Calculated properties

formula  space group  case  functional  remark  result
MnVP₂  P3̄m1  -  r²SCAN  -  density of states within about 0.2 eV of the Fermi level 0.500 states/eV per atom; mean Fermi velocity 3.072 10⁵ m/s; spin polarisation near the Fermi level -17.89 %; largest spin moment on one atom 2.298 μB
AgCu₄  C2/m  +2% biaxial strain parallel to (100), zero out-of-plane strain  r²SCAN  -  density of states within about 0.2 eV of the Fermi level 0.294 states/eV per atom; mean in-plane stress, positive in tension 5.651 GPa
PtMoS₂Te₂  P3m1  -  LDA  -  density of states within about 0.2 eV of the Fermi level 0.586 states/eV per atom
CrH₂  Fm3̄m  -  PBE  not the ground state  density of states within about 0.2 eV of the Fermi level 0.561 states/eV per atom; mean Fermi velocity 3.309 10⁵ m/s; spin polarisation near the Fermi level 21.07 %; shear modulus (Hill average) 101.2 GPa; Young's modulus (Hill average) 253.8 GPa; elastic constant C11 307.6 GPa
B2 PdAl  -  ε_biax = +1% in the (110) plane  PBEsol  -  density of states within about 0.2 eV of the Fermi level 0.317 states/eV per atom; mean Fermi velocity 10.42 10⁵ m/s; energy relative to the unstrained cell 2.262 meV/atom; mean in-plane stress, positive in tension 2.653 GPa
AlP  P-6m2  -  PBEsol  -  density of states within about 0.2 eV of the Fermi level 0.318 states/eV per atom; mean Fermi velocity 11.32 10⁵ m/s; energy relative to the zinc blende structure 410.9 meV/atom
Sn4C3Ge  Amm2  -  PBE+D3  -  density of states within about 0.2 eV of the Fermi level 0.106 states/eV per atom
Au₂AgGa  P6̄m2  -  LDA  -  density of states within about 0.2 eV of the Fermi level 0.234 states/eV per atom; mean Fermi velocity 10.63 10⁵ m/s